{"formula": "non-crystalline In–Ga–Zn oxide with [In]:[Ga]:[Zn] = 3:1:2", "case": "O atom (bonded to 3 In and 1 Zn; 2.91 Å from the defect) at interstitial H (charge -1; as a hydroxyl; nearest metals Ga at 2.3 Å, Zn at 2.6 Å, In at 2.7 Å, Ga at 2.8 Å and In at 2.8 Å)", "xc": "HSE06 on r2SCAN geometries", "remark": "such values missed their lab check; a learned potential made the glass; it may ionize in a larger cell; metals trap two of the electrons, and in HSE06 such forms are almost never as stable as charge +1", "electric quadrupole coupling constant C_Q of the O-17 nucleus [MHz]": -3.22}
{"formula": "amorphous In-Zn-O with In:Zn = 2:1", "case": "O atom (bonded to 2 In and 1 Zn; 3.69 Å from the defect) at an O vacancy (charge 0; the missing O was bonded to 3 In; nearest metals In at 1.6 Å, In at 2.0 Å, In at 2.1 Å, Zn at 3.6 Å and Zn at 3.6 Å)", "xc": "HSE06 on r2SCAN geometries", "remark": "such values missed their lab check; a learned potential made the glass", "electric quadrupole coupling constant C_Q of the O-17 nucleus [MHz]": 3.30}
{"formula": "non-crystalline In–Ga–Zn oxide with [In]:[Ga]:[Zn] = 4:2:3", "case": "O atom (bonded to 1 In, 1 Ga and 2 Zn; 2.97 Å from the defect) at an O vacancy (charge 0; the missing O was bonded to 1 In, 1 Ga and 1 Zn; nearest metals Ga at 1.7 Å, Zn at 1.9 Å, In at 2.4 Å, Zn at 3.0 Å and Zn at 3.5 Å)", "xc": "LAK on r2SCAN geometries", "remark": "such values missed their lab check; a learned potential made the glass", "electric quadrupole coupling constant C_Q of the O-17 nucleus [MHz]": 2.69}
{"formula": "amorphous In-Ga oxide (In:Ga = 1:1)", "case": "O atom (bonded to 3 Ga; 2.99 Å from the defect) at an O vacancy with one H 2.1 Å away (charge -1; as H on metal; the missing O was bonded to 1 In and 2 Ga; the metals nearest to the vacant site are Ga at 1.4 Å, In at 1.7 Å, Ga at 2.5 Å, Ga at 3.4 Å and Ga at 3.4 Å)", "xc": "DFT-r2SCAN", "remark": "such values missed their lab check; a learned potential made the glass; the structure isn't a minimum in HSE06; metals trap two of the electrons, and in HSE06 such forms are almost never as stable as charge +1", "electric quadrupole coupling constant C_Q of the O-17 nucleus [MHz]": 6.40, "quadrupolar asymmetry parameter ηQ": 0.61}
{"formula": "amorphous In-Ga-Zn oxide (In:Ga:Zn = 1:1:4)", "case": "O atom (bonded to 4 Zn; 3.63 Å from the defect) at an O vacancy (charge +2; the missing O was bonded to 1 Ga and 3 Zn; nearest metals Ga at 1.8 Å, Zn at 2.0 Å, Zn at 2.3 Å, Zn at 2.5 Å and Ga at 2.9 Å)", "xc": "HSE06 on r2SCAN geometries", "remark": "such values missed their lab check; a learned potential made the glass", "electric quadrupole coupling constant C_Q of the O-17 nucleus [MHz]": 2.20}
{"formula": "amorphous In-Zn oxide (In:Zn = 5:1)", "case": "O atom (bonded to 3 In and 1 Zn; 3.47 Å from the defect) at an O vacancy (charge 0; the missing O was bonded to 2 In and 1 Zn; nearest metals Zn at 1.7 Å, In at 2.1 Å, In at 2.5 Å, Zn at 2.7 Å and In at 3.0 Å)", "xc": "LAK on r2SCAN geometries", "remark": "such values missed their lab check; a learned potential made the glass; it may ionize in a larger cell", "electric quadrupole coupling constant C_Q of the O-17 nucleus [MHz]": 3.00}
{"formula": "amorphous-phase Ga2O3", "case": "O atom (bonded to 3 Ga; 2.77 Å from the defect) at an O vacancy (charge +2; the missing O was bonded to 3 Ga; nearest metals Ga at 2.0 Å, Ga at 2.2 Å, Ga at 2.6 Å, Ga at 3.1 Å and Ga at 3.4 Å)", "xc": "HSE06 on r2SCAN geometries", "remark": "such values missed their lab check; a learned potential made the glass", "electric quadrupole coupling constant C_Q of the O-17 nucleus [MHz]": 6.81}
{"formula": "amorphous In-Ga-O with In:Ga = 3:1", "case": "O atom (neighbours Ga at 1.81 Å (which has 4 O), In at 2.19 Å (5 O), In at 2.37 Å (7 O); 2.48 Å from the defect) at an O vacancy holding two H (charge 0; as two H on metals; the missing O was bonded to 2 In and 2 Ga; nearest metals Ga at 1.8 Å, In at 2.3 Å, Ga at 2.5 Å, In at 2.6 Å and Ga at 3.5 Å)", "xc": "HSE06 on r2SCAN geometries", "remark": "such values missed their lab check; a learned potential made the glass; the sign means little, as η is near 1", "electric quadrupole coupling constant C_Q of the O-17 nucleus [MHz]": 5.58, "quadrupolar asymmetry parameter ηQ": 0.92}
{"formula": "non-crystalline In–Ga–Zn oxide with [In]:[Ga]:[Zn] = 1:1:2", "case": "O atom (bonded to 2 In and 1 Ga at 1.83 to 2.29 Å), defect-free, melt-quenched sample 8", "xc": "HSE06 on r2SCAN geometries", "remark": "such values missed their lab check; a learned potential made the glass", "electric quadrupole coupling constant C_Q of the O-17 nucleus [MHz]": 5.00}
{"formula": "amorphous In-Zn oxide (In:Zn = 1:3)", "case": "O atom (bonded to 2 In and 2 Zn; 2.78 Å from the defect) at an O vacancy holding one H (charge -1; as H on metal; the missing O was bonded to 1 In and 3 Zn; nearest metals Zn at 1.3 Å, In at 2.0 Å, Zn at 2.1 Å, Zn at 2.3 Å and Zn at 3.1 Å)", "xc": "HSE06 on r2SCAN geometries", "remark": "such values missed their lab check; a learned potential made the glass; it may ionize in a larger cell; metals trap two of the electrons, and in HSE06 such forms are almost never as stable as charge +1", "electric quadrupole coupling constant C_Q of the O-17 nucleus [MHz]": 1.63}
{"formula": "non-crystalline In–Ga–Zn oxide with [In]:[Ga]:[Zn] = 2:3:1", "case": "O atom (bonded to 1 In and 2 Ga at 1.90 to 2.16 Å), defect-free, melt-quenched sample 6", "xc": "DFT-r2SCAN", "remark": "such values missed their lab check; a learned potential made the glass", "electric quadrupole coupling constant C_Q of the O-17 nucleus [MHz]": 3.76, "quadrupolar asymmetry parameter ηQ": 0.47}
{"formula": "amorphous In-Ga oxide (In:Ga = 1:2)", "case": "O atom (bonded to 3 In and 1 Ga; 3.63 Å from the defect) at interstitial H (charge -1; as a hydroxyl; nearest metals Ga at 2.4 Å, Ga at 2.6 Å, In at 2.6 Å, Ga at 2.7 Å and In at 3.0 Å)", "xc": "HSE06 on r2SCAN geometries", "remark": "such values missed their lab check; a learned potential made the glass; metals trap two of the electrons, and in HSE06 such forms are almost never as stable as charge +1", "electric quadrupole coupling constant C_Q of the O-17 nucleus [MHz]": -2.58}
{"formula": "amorphous In-Ga-Zn oxide (In:Ga:Zn = 5:1:3)", "case": "O atom (bonded to 2 In and 2 Zn at 2.11 to 2.21 Å), defect-free, quenched sample 5", "xc": "DFT-r2SCAN", "remark": "such values missed their lab check; a learned potential made the glass", "electric quadrupole coupling constant C_Q of the O-17 nucleus [MHz]": 3.96, "quadrupolar asymmetry parameter ηQ": 0.25}
{"formula": "non-crystalline In–Ga–Zn oxide with [In]:[Ga]:[Zn] = 3:1:1", "case": "O atom (bonded to 2 In and 1 Zn; 3.42 Å from the defect) at interstitial H (charge -1; as a hydroxyl; nearest metals Zn at 2.6 Å, In at 2.9 Å, In at 2.9 Å, Ga at 3.0 Å and In at 3.1 Å)", "xc": "LAK on r2SCAN geometries", "remark": "such values missed their lab check; a learned potential made the glass; it may ionize in a larger cell; metals trap two of the electrons, and in HSE06 such forms are almost never as stable as charge +1", "electric quadrupole coupling constant C_Q of the O-17 nucleus [MHz]": 5.21}
{"formula": "amorphous Ga-Zn-O with Ga:Zn = 1:1", "case": "O atom (bonded to 1 Ga and 2 Zn at 1.80 to 1.94 Å) (the lower in coupling of 2 such), defect-free, melt-quenched sample 7", "xc": "DFT-r2SCAN", "remark": "such values missed their lab check; a learned potential made the glass", "electric quadrupole coupling constant C_Q of the O-17 nucleus [MHz]": 3.76, "quadrupolar asymmetry parameter ηQ": 0.64}
{"formula": "amorphous In-Zn-O with In:Zn = 1:1", "case": "O atom (bonded to 1 In and 3 Zn; 3.77 Å from the defect) at an O vacancy with one H 2.3 Å away (charge -1; as H on metal; the missing O was bonded to 1 In and 3 Zn; the metals nearest to the vacant site are In at 1.9 Å, Zn at 2.0 Å, Zn at 2.2 Å, Zn at 2.2 Å and In at 3.0 Å)", "xc": "HSE06 on r2SCAN geometries", "remark": "such values missed their lab check; a learned potential made the glass; it may ionize in a larger cell; metals trap two of the electrons, and in HSE06 such forms are almost never as stable as charge +1", "electric quadrupole coupling constant C_Q of the O-17 nucleus [MHz]": 2.11}